Q: What does r²SCAN give for Al1 Ni6 Ta1 (P4/mmm, No. 123)?
A: The average volume per atom is 11.5 Å3/atom.

Task: estimate the r²SCAN result for Ca1 O6 Pb2 Ru1 (P2₁/c, No. 14).
Answer: average volume per atom 13.7 Å3/atom